compound & space group & system & theory & mean electron mass by G0W0 [mₑ] \\
\hline
tetragonal BiMgK & P4/nmm & start: r²SCAN, carriers: electrons & G0W0 from r2SCAN, with spin-orbit coupling where it matters, averaged at 300 K, over all directions & 0.08 \\